Computed values

| formula | symmetry | system | functional | remark | result |
|---|---|---|---|---|---|
| alpha-quartz SiO2 | P3221 | S on O's site next to S on O's site, in its lowest form at each charge | r²SCAN | not checked against measurements | V_rel (q = 0) 38.7 Å3; dE_f/dε for biaxial strain in the (001) plane, tension positive, q = 0 -160 meV/%; dE_f/dε for uniaxial stress ∥ [100] (ε > 0 in tension, q = 0, min. over orientations) -87 meV/%; dE_f/dε for uniaxial stress ∥ [100] (ε > 0 in tension, q = 0, max. over orientations) -39 meV/% |
| the reaction HCl* → Cl* + H* on Ni-terminated δ-Ni2Si(100) (axes b < a < c) precovered with 5.7 Cl per nm² | - | 1.05 nm² cell | r²SCAN+rVV10//rev-vdW-DF2 | not checked against measurements; an adsorbed state may be short-lived | reaction energy E_rxn, non-interacting separate adsorbates -0.60 eV |